Calculated properties

Compound, Symmetry, Case, Functional, Calculated band gap [eV]
Ta₈NbV₅, Pm, "-3% uniaxial strain along [100], other dimensions held", r2SCAN meta-GGA, 0.0